DFT results

Compound & Space group & Method & B$_{0}$ [GPa] \\
\hline
ZrZnAg$_{2}$Te$_{4}$ & I$\bar{4}$, no. 82 & SevenNet-l3i5 (machine-learned potential) & 37 \\